Calculated properties

## a-InGaZnO4 (cooling rate 3 K/ps), O atom (bonded to 1 Ga and 2 Zn; to 1 In, 1 Ga and 2 Zn without the defect; 3.22 Å from the defect) at interstitial H (charge -1; as a hydroxyl; nearest metals Ga at 2.3 Å, Zn at 2.5 Å, Zn at 2.6 Å, In at 3.0 Å and Zn at 3.1 Å)
r2SCAN results
remark: not checked against measurements; a learned potential made the glass; it may ionize in a larger cell; metals trap two of the electrons, and in HSE06 such forms are almost never as stable as charge +1; without the cell's charged background, about 0.2 eV higher per unit of positive charge; with the core hole its sign may differ
initial-state O 1s core-level shift (CLS) from the mean O binding energy in the defect-free film: -0.61 eV
initial-state ΔBE(O 1s) vs. the same atom without the defect: -0.78 eV